First-principles data

When the η-AuSn₄ (001) surface [Ccce] (thickness t = 9.8 Å) is calculated with DFT (PBEsol), the surface energy is 0.59 J/m².

When a neutral Sn-on-Si antisite (site 1 of 2) in SnGeSi2O8 [Cmm2] (24-atom cell, from the pure elements) is calculated with MACE-MPA-0 (machine-learned potential), the formation energy is 3.84 eV.

When the monoclinic Bi₂Pd (001) surface (thickness t = 11.2 Å) is calculated with DFT (r2SCAN), the work function is 4.21 eV.

When the (0001) surface of TiGe [P63/mmc] (10.1 Å film) is calculated with PET-OMat-S (machine-learned potential), the surface energy is 1.15 J/m².

We ran HSEsol on a (001)-oriented surface of hafnium titanium oxide (HfTiO₄) [P2/c] (thickness t = 10.1 Å) and found that its ionization potential is 7.10 eV.

When a La substitutional on Hf in tetragonal HfO₂ (1/8 substitution) is calculated with DFT (PBEsol), the calculated widest gap near the Fermi level is 4.514 eV and the calculated gap between filled and empty levels is 0.000 eV. Experimentally, undoped HfO2 (phase not stated) has a band gap of 5.78 eV.

When lanthanum gold tin arsenide (La₂Au₂SnAs) [P6̄m2] is calculated with DFT (PBE), the lattice constant a is 4.673 Å, the lattice constant c is 8.128 Å, the density is 9.349 g/cm³, the mean distance to the nearest neighbour is 2.914 Å and the shortest distance between two atoms is 2.698 Å.

When AlInGa₆P₂As₆ [Cm] is calculated with DFT (r2SCAN) (remark: doubtful: it includes the strain energy of another functional's geometry), the energy of mixing from InGa3PAs3 and AlGa3PAs3 in the Pm structure is 1.068 meV/atom.

We ran DFT (r2SCAN) on the body-centered tetragonal In (100) surface (thickness t = 15.4 Å) (remark: doubtful) and found that its density of states within about 0.2 eV of the Fermi level is 0.360 states/eV per atom.

When a Zn substitutional on Ga (next to 8 Ga and 4 Ta) in TaNbGa₆ intermetallic [P4/mmm] (1/24 substitution) is calculated with DFT (PBEsol), the substitution energy is -0.06 eV.

When the chalcopyrite CuAlS₂ (110) surface (thickness t = 9.4 Å) is calculated with MACE-MPA-0 (machine-learned potential), the surface energy is 0.51 J/m².

We ran DFT (r2SCAN) on a neutral B interstitial in Re2N [P63/mmc] (24-atom cell) and found that its density of states within about 0.4 eV of the Fermi level is 0.369 states/eV per atom.

When a neutral C vacancy in Hf₅C₂N₃ [C2/m] (supercell size: 30 atoms, reference: pure elements) is calculated with MACE-MPA-0 (machine-learned potential), the formation energy is 2.01 eV.

We ran DFT (r2SCAN) on the LuNi₂B₂C (100) surface [I4/mmm] (thickness t = 6.9 Å) and found that its work function is 4.30 eV.

We ran DFT (PBE) on a (100)-oriented surface of CoAl intermetallic [Pmmn] (thickness t = 6.7 Å) and found that its mean distance to the nearest neighbour is 2.436 Å, its distance between the film's outermost nuclei is 5.609 Å and its shortest distance between two atoms is 2.407 Å.

We ran r2SCAN+rVV10 on a sheet of Sb2STe2 [R3m] (1 layer) (remark: doubtful) and found that its electron affinity is 4.90 eV.